Calculated properties

We ran r2SCAN+rVV10 on Pd2B(110) (Pnnm) on ZrO2(11-1) (P2_1/c) (remark: this method failed a lab check: work of separation) and found that its ideal work of separation is 0.95 J/m². When PbZrO3(001) (Pbam) on SrSnO3(010) (Pnma) is calculated with r2SCAN+rVV10, the ideal work of separation is 2.72 J/m², the shortest interatomic distance across the interface is 2.09 Å and the interface dipole is 1.76 eV. When Ag3Sn(100) (Pmmn) on MgAu(111) (Pm-3m) is calculated with r2SCAN+rVV10, the ideal work of separation is 1.76 J/m², the shortest interatomic distance across the interface is 2.64 Å and the contact potential difference is 0.15 eV. When CaAg(001) (Cmcm) on Si3N4(10-10) (P6_3/m) is calculated with r2SCAN+rVV10 (remark: this method failed a lab check: work of separation), the ideal work of separation is 2.36 J/m². When In(101) deposited on M′-fergusonite-type YTaO4(010) is calculated with r2SCAN+rVV10 (remark: this method failed a lab check: a work of adhesion's change between two substrates), the ideal work of separation is 0.36 J/m², the work of adhesion Wad (at most 2γ_metal) is 0.36 J/m² and the equilibrium wetting angle θeq is 108 degrees. When Co2Si(100) (Pnma) on Ga(001) (Cmce) is calculated with r2SCAN+rVV10, the ideal work of separation is 3.71 J/m², the shortest interatomic distance across the interface is 2.33 Å and the contact potential difference is -0.13 eV. We ran r2SCAN+rVV10 on CuTe(001) (Pmmn) on MnAl(001) (P4/mmm) and found that its ideal work of separation is 1.56 J/m², its shortest interatomic distance across the interface is 2.65 Å and its contact potential difference is 0.76 eV. When Bi12GeO20(110) (I23) on AlInAs2(112) (P-4m2) [zincblende (110)] is calculated with r2SCAN+rVV10, the ideal work of separation is 0.76 J/m², the shortest interatomic distance across the interface is 1.76 Å and the interface dipole is -1.29 eV.